Sb3GaPAs3 in #8 (on the lattice of In3GaPAs3) was studied in DFT-r2SCAN, where its electronic density of states near the Fermi level (within about 0.2 eV) equals 0.398 states/eV per atom.

Within HISS+SOC, CoReTi4 in #65 is found to have a calculated VBM–CBM gap of 0.00 eV.

Within rev-vdW-DF2, MnCa2Br6 in #148 is found to have an average volume per atom of 30.2 Å³/atom.

RhRb2CsO4 in #119 (-2% uniaxial strain along [001]) was studied in DFT-HSE06, where its lattice parameter along the a axis equals 6.623 angstrom, its c-axis length equals 7.614 angstrom, its volumetric mass density equals 4.682 g/cm³, its mean NN distance equals 2.269 angstrom, its minimum first-shell distance around O equals 1.837 angstrom and its d_max from O to its first coordination shell equals 1.837 angstrom.

Pt6Sc2B in #225 was studied in HSE12s, where its calculated VBM–CBM gap equals 0.00 eV.

Within DFT (LDA), a freestanding sheet of GaB3N2P2 (+2% uniaxial strain in its plane, at right angles to a shortest lattice vector) (remark: doubtful) is found to have an EA of 3.84 eV.

Within DFT-PBEsol, PtCo2 in #164 (+1% biaxial strain in the (0001) plane) is found to have an electronic density of states near the Fermi level (within about 0.2 eV) of 0.875 states/eV per atom, a Fermi velocity averaged over the Fermi surface of 3.935 10⁵ m/s, an electron spin polarization in an energy window around E_F of -60.09 %, a maximum site-projected spin moment of 1.772 μ_B, an orbital magnetic moment μ_L of the most magnetic species of 0.090 μ_B and an energy difference ΔE with respect to the unstrained lattice of 3.926 meV/atom.

PbGeSi3 in #44 was studied in PET-OMat-S (machine-learned potential), where its bulk modulus K equals 59 GPa.

Within DFT-r2SCAN, lithium metavanadate in #148 is found to have an onset energy of strong light absorption (abs. coeff. 10/μm) of 3.130 eV, a reflectance R at λ = 589 nm of 21.53 %, a 589 nm refractive index of 2.731, a k at 589 nm of 0.000, a 193 nm refractive index of 2.855 and a k at 193 nm of 1.240.

Pt2Zr in #71 was studied in SevenNet-0 (machine-learned potential), where its lowest zone-center optical phonon frequency (negative if imaginary) equals 84.04 1/cm.

In4AlN3Sb2 in Imm2 was studied in DFT-HSE06, where its electronic density of states near the Fermi level (within about 0.2 eV) equals 0.143 states/eV per atom.

Within rVV10, ScTiBr6 in #148 is found to have an electronic density of states near the Fermi level (within about 0.2 eV) of 0.635 states/eV per atom, an electron spin polarization in an energy window around E_F of 99.99 % and a maximum site-projected spin moment of 0.887 μ_B.